When ordered CaPd₂Sn₀.₅Ge₀.₅Si in P4mm (2 + 2 superlattice) is calculated with r2SCAN, the E_form is -0.8 eV atom⁻¹.

When KGdS₂ in R-3m is calculated with PBEsol, the reciprocal of the direction-averaged inverse hole effective mass is 0.489 m_0 and the maximum atom-resolved spin moment is 6.776 Bohr magnetons.

When MoMnCoGa in F-43m is calculated with vdW-DF-cx, the magnetization M is 0.2 μ_B/atom.

We ran LDA on a 2D sheet of Te₂Se (two layers, parallel, Te over Se) and found that its interlayer binding energy Eb of the two sheets is 0.144 J m⁻².

When FeRhPt in I4mm is calculated with PBEsol (remark: not the ground state), the volume per atom is 13 Å³/atom.

When a 2D sheet of ZrSeHI (two layers, parallel, Se over Zr) is calculated with r2SCAN+D3(BJ) (remark: doubtful), the ionization potential (IP) is 3.2 eV.

When Pd₂AgAl in P4/mmm is calculated with WC (remark: doubtful: it includes the strain energy of another functional's geometry), the E_form is -0.6 eV atom⁻¹.

We ran PET-OMat-S (machine-learned potential) on ordered ZnTe₀.₅Se₀.₅ in I-42d and found that its bulk elastic modulus is 48 GPa.